Calculated properties

[PET-OMAD-S (machine-learned potential)] tetragonal Pb2Cd3ZnSe6 (space group P4/mmm, No. 123), at 1 GPa: volume = 23.5 Å³ per atom